[r2SCAN on r2SCAN+rVV10 geometries] γ-InSe in space group R3m with N on 3.12% of its Se sites, N(N) = 5.3×10²⁰ cm⁻³, layered bulk, periodic neutral impurities, site with 3 In neighbors in the layer's upper half (z), cell held at the host r2SCAN+rVV10 lattice, point group 3m at the dopant, SOC neglected (remark: not checked against measurements; another form is close in energy, and other methods may prefer it; its carriers are neither clearly free nor bound): ΔE_CBM (doped minus undoped, host cores aligned) = -0.063 eV, unfolded weight at the conduction band edge E_c = 97 %, atom-projected weight of N at the conduction band edge E_C = 1.4 %, spin splitting at the bottom of the conduction band (E_minority − E_majority) = 0.024 eV
[HSE06 on r2SCAN+rVV10 geometries] 2H-MoS2 (P63/mmc) with a substitutional Zr_Mo density of 7.7×10²⁰ cm⁻³ (4.17% of the Mo sublattice), bulk layered compound, periodic impurities in the neutral charge state, lattice vectors from r2SCAN+rVV10 before doping, SOC off (remark: not checked against measurements): ΔE_CBM (doped minus undoped, host cores aligned) = 0.043 eV, unfolded weight at the conduction band edge E_c = 95 %, atom-projected weight of Zr at the conduction band edge E_C = 0.3 %